{"compound": "amorphous InGaZnO4 quenched at 3 K/ps", "system": "O atom (bonded to 3 In and 1 Ga; 2.78 Å from the defect) at an O vacancy holding two H (charge +2; as one H on metal and a hydroxyl; the missing O was bonded to 3 Ga; nearest metals Ga at 1.6 Å, Ga at 2.1 Å, Ga at 2.7 Å, Ga at 2.9 Å and In at 3.4 Å)", "method": "r²SCAN", "remark": "such values missed their lab check; a learned potential made the glass; includes a lasting rearrangement of the glass", "C_Q (e²qQ/h) of ¹⁷O [MHz]": 2.66, "asymmetry ηQ of the quadrupole coupling tensor": 0.75}